First-principles data

Q: What does r2SCAN+rVV10 give for the Bi2AsTe(0001) surface in R-3m (terminated by half a plane of Te, with Bi beneath)?
A: The scalar surface stress ½ Tr f (positive if tensile) is 1.1 N/m.